First-principles data

| Compound | System | Theory | Remark | Result |
|---|---|---|---|---|
| Si3N4 (amorphous, surface NH2: 4.3 nm⁻², surface NH: 4.3 nm⁻²) | etch step (*N)2(*NH)Si(NH2) + HF(g) → (*N)2SiF(NH2)···*NH2 (HF adding across the Si-N back bond (to *NH)), at the Si that starts bonded to N at 1.71, N at 1.71, N at 1.81 and N at 1.85 Å, 1.16 nm² cell | rev-vdW-DF2//r²SCAN+rVV10 | r2SCAN+rVV10 missed its lab check on barriers; a lower path may exist; its edge-sharing tetrahedra may be unusually reactive; one patch of a glass that a learned potential made; one site of one small amorphous model; other bonds change too; the surface is metastable, as it has a lower form | reverse barrier 3.31 eV |
| aminated monoclinic HfO2(001) surface carrying 3.8 μ-NH2 and 3.8 μ-OH groups per nm² | etch step *Hf + *OH + HBr(g) → *Hf-Br + H2O(g) (HBr turning OH into H2O), A = 1.06 nm² per surface cell | HSE06-D3(BJ)//r²SCAN+rVV10 | not checked against measurements; a lower path may exist; other bonds change too; the surface is metastable, as it has a lower form | activation energy of the reverse reaction, measured from the adsorbed products 1.37 eV; overall energy barrier, desorption included (largest energy rise from any state to any later state) 2.14 eV |
| amorphous SiO2 with 4.1 OH per nm² | etch step (*O)3Si(OH) + HF(g) + NH3(g) → (*O)2SiF(OH) + *OH + NH3(g) (HF breaking the Si-O back bond, with NH3 as the proton's relay), at a site where one Si atom starts bonded to O at 1.60, O at 1.63, O at 1.64, O at 1.64 Å, 1.45 nm² cell | rev-vdW-DF2//r²SCAN+rVV10 | r2SCAN+rVV10 missed its lab check on barriers; a higher saddle may lie on the way; one patch of a glass that a learned potential made; one site of one small amorphous model; the saddle covers only a later part of the step; the saddle covers only part of the step; the surface is metastable, as it has a lower form | activation energy of the reverse reaction, measured from the adsorbed products 0.49 eV |
| otherwise H-covered Si(001)-2×1 with rebonded SB steps | reaction GeH4(g) → GeH3* + H* (dissociative adsorption) at two neighbouring rebonded atoms at a step's foot (bare Si and bare Si), 4.73 nm² cell | HSE06-D3(BJ)//r²SCAN+rVV10 | r2SCAN+rVV10 missed its lab check on barriers; other bonds change too; the product isn't quite the equation's | reverse barrier 1.12 eV |
| an O vacancy near the interface of amorphous SiO2 on amorphous InGaZnO4 | 2.2 Å into the amorphous InGaZnO4 from interface 2, total charge +1, reaction: H in the O vacancy → the vacancy + H on a nearby anion | r2SCAN | one path at one site in one model; the products have a lower arrangement; not checked against measurements | reverse barrier 1.07 eV; ΔE = E_final − E_initial 0.13 eV |
| Re(0001) with 3.8 F/nm² on the terrace | etch step *ReF2 + *F → ReF3(g) (the Re is an adatom, and takes F from the terrace), A = 1.05 nm² per surface cell | r²SCAN+rVV10 | not checked against measurements; a structure isn't fully relaxed | activation energy of the reverse reaction, measured from the adsorbed products 0.57 eV |
| H-terminated Ge(110) except at the reaction site | reaction SiH3* + H* → SiH2* + H2(g) (elimination from an adsorbed fragment; the group's H leaves with the other site's H) at two bonded surface atoms (Ge-SiH3 and Ge-H), lateral cell area of 1.36 nm² | RPBE//r²SCAN+rVV10 | not checked against measurements; other bonds change too | reverse reaction barrier relative to the adsorbed product state 0.84 eV |
| Si0.5Ge0.5(100) (2×1) reconstruction with one H on each atom of the dimers | etch step (*Ge)2(*GeH)SiF + HF(g) + H2O(g) → (*Ge)2SiF2 + *GeH2 + H2O(g) (HF breaking the Si-Ge dimer bond, with H2O as the proton's relay), site with one Si atom initially bonded to one F (1.61 Å) and three Ge (2.38, 2.39, 2.45 Å), 1.22 nm² surface cell | ωB97M-V//r²SCAN+rVV10 | r2SCAN+rVV10 missed its lab check on barriers; a higher saddle may lie on the way; a lower path may exist; one random arrangement of the alloy; the saddle covers only a later part of the step; the saddle covers only part of the step | activation energy of the reverse reaction, measured from the adsorbed products 1.84 eV |
| an O vacancy near the interface of SiO2 on Si(001) | 0.0 Å into the Si from interface 1, total charge 0, reaction: Si-Si + HF → Si-F + H-Si | RPBE | one path at one site in one model; an end point may not be fully relaxed; more than one step, with one saddle converged; the path dips below its end; not checked against measurements | reverse barrier 1.39 eV |
| Si dangling-bond defect of the Si_2O≡Si type near the interface of Al2O3 on Si(001) | 0.6 Å into the Si from interface 2, the lower (001) face of Si against Al2O3, total charge +1, reaction: Si-H + H on an anion → bare Si + H2 | HSE06 | one path at one site in one model; this method missed its lab check | reverse barrier 0.29 eV |
| 2Ga+1Al-backed N dangling-bond trap near Si3N4 on polar-face Al0.25Ga0.75N | 1.0 Å into the Al0.25Ga0.75N from interface 2, the N face, (000-1), of Al0.25Ga0.75N against Si3N4, total charge 0, reaction: N• + H2 → N-H + H | r2SCAN | one path at one site in one model; the bonds that change differ from those named; the released atom ends up bonded, not free; an end point may not be fully relaxed; more than one step, with one saddle converged; the path dips below its end; not checked against measurements | reverse barrier 0.59 eV |
| bare (110) surface of rutile SnO2 | ligand transfer O* + CCl4 → O-CCl3* + Cl*, which hands Cl to a top Sn atom (originally bonded to 5 O), A = 1.29 nm² per surface cell | RPBE//r²SCAN+rVV10 | not checked against measurements; other bonds change too; sensitive to the slab's thickness; the saddle covers only part of the step; the saddle may be that of another motion | reverse barrier 2.50 eV |
| Mo(110) with 8.0 F/nm² on the terrace | etch step *MoF4 + *F → MoF5(g) (the Mo is an adatom, and takes F from the terrace), A = 1.12 nm² per surface cell | r²SCAN+rVV10 | not checked against measurements; a higher saddle may lie on the way; the product is barely a minimum | activation energy of the reverse reaction, measured from the adsorbed products 0.01 eV |
| Si dangling bond bonded to two C atoms and one N atom near the interface between nitrided SiO2 and 4H-SiC(11-20) | 0.6 Å into the 4H-SiC from interface 2, total charge 0, reaction: Si• + H2 → Si-H + H | HSE06 | one path at one site in one model; the end was held apart, and is no minimum; a doubtful saddle; no saddle lies above both ends; this method missed its lab check | reverse barrier 0.00 eV |
| bare (100)-oriented MgO substrate | etch step *MgF + HF(g) → *MgF-F + H (on 1 O) (HF splitting its H-F bond; once the site has reacted with 1 HF), 1.41 nm² slab model | rev-vdW-DF2//r²SCAN+rVV10 | not checked against measurements; a lower path may exist; the product isn't quite the equation's; the saddle may be that of another motion | reverse barrier (from the adsorbed state) 0.53 eV |
| oxygen vacancy near the a-HfO2/a-SiO2 interface | 5.5 Å into the amorphous HfO2 from interface 1, total charge +1, reaction: H in the O vacancy → the vacancy + H on a nearby anion | HISS | one path at one site in one model; the products have a lower arrangement; not checked against measurements | reverse barrier 0.20 eV; ΔE = E_final − E_initial 2.87 eV |